compound; symmetry; case; method; result
C6H2F4; P21/c; at 6 GPa; r2SCAN+D3(BJ); "longest F bond length in the first coordination shell 1.339 Å; change in cell volume -20.11 %"
NiVO4; Imma, no. 74; +2.4% biaxial strain parallel to (001); PBEsol; net spin moment 0.04 μB per atom
CdRuNi2C; P4/mmm; +1.5% uniaxial strain along [100]; PBEsol; volume per atom 11.9 Å³ per atom
Rb2InGaAs2O; Cm, no. 8; -; WC; electron effective mass 0.14 m_e